DFT results

Compound & Space group & Case & Theory & Remark & Maximum zone-center phonon frequency (no LO-TO splitting) [1/cm] \\
\hline
potassium cadmium antimonide (KCdSb) & P4/nmm & biaxial ε_∥ = +2%, (001) plane & PBEsol & without LO-TO splitting & 140 \\
Ga4PAs2Sb & Cm & constrained to the In4PAs2Sb lattice & PBEsol & without LO-TO splitting & 261 \\
calcium zirconium hafnium oxide (Ca2ZrHfO6) & P4/mmm & - & MACE-MPA-0 (machine-learned potential) & without LO-TO splitting & 828 \\
intermetallic RuPt & R-3m & biaxial ε_∥ = +1%, (0001) plane & PET-MAD-S 1.6 (machine-learned potential) & without LO-TO splitting & 223 \\
zirconium ruthenium carbide (ZrRu3C) & Pm-3m & pressure: 2 GPa & PBEsol & without LO-TO splitting & 555 \\
YPtGa & P-62m & - & PET-OMat-S (machine-learned potential) & without LO-TO splitting & 195 \\
Hf2TiNbN4 & R3m & - & PET-OMAD-S (machine-learned potential) & without LO-TO splitting & 568 \\
TiTaSi2 & Pmm2 & - & PET-OMat-S (machine-learned potential) & without LO-TO splitting & 408 \\